DFT results

* Si-I, (110) face, hydrogen-terminated film, 3.9 Å thick: DFT (PBE) electron affinity 3.0 eV
* InScO₃ [C2/m], (001) face, 13.1 Å thick film: optB88-vdW electron affinity 4.1 eV